Calculated properties

At the r2SCAN+rVV10 level, tetragonal ZnSiAs$_2$(100) on cubic GaAs(100), fit 2 shows a work of separation W$_{sep}$ of 2.18 J m-2, a minimum distance across the interface of 2.38 Å and a potential step due to the interface dipole of 0.53 eV.

At the HSE06 + spin-orbit coupling level, the AlSb–In$_{0.125}$Ga$_{0.875}$As$_{0.25}$Sb$_{0.75}$ heterointerface, pseudomorphic on InAs(001) shows an electron barrier from AlSb into In$_{0.125}$Ga$_{0.875}$As$_{0.25}$Sb$_{0.75}$ of -0.731 eV, a hole barrier from AlSb into In$_{0.125}$Ga$_{0.875}$As$_{0.25}$Sb$_{0.75}$ of -0.344 eV, a calculated band gap of AlSb of 1.419 eV and a calculated band gap of In$_{0.125}$Ga$_{0.875}$As$_{0.25}$Sb$_{0.75}$ of 0.344 eV.

At the r2SCAN+rVV10 with HSE06 band edges level, rhombohedral MgB$_9$N(0001) with a rhombohedral IrF$_3$(01-12) overlayer shows a hole barrier from IrF$_3$ into MgB$_9$N of 0.02 eV and an electron barrier from MgB$_9$N into IrF$_3$ of 0.90 eV.

According to r²SCAN, CoSi$_2$(001)/Si(001) interface containing a half-occupied Co plane, with Zr substituted for Co (0.84×10¹⁴/cm²) (remark: another sort of site lies lower; the contact is strongly strained; an idealized interface; this method failed its lab check) has an interfacial segregation energy relative to bulk CoSi$_2$ of -2.43 eV.